Computed values

[HISS] monoclinic hafnium oxide, Au_{Hf}, overall spin moment 1 μB when the defect charge is -4, 0 μB when it is -5 (remark: it has rearranged away from the named sites; one charge is never the lowest (negative U); an unsure charge correction; such barriers missed their lab check, and real ones can be far lower): classical electron capture barrier at charge -4 from the configuration coordinate diagram = 0.00 eV, Marcus activation energy for electron capture by the defect in charge state -4 = 0.01 eV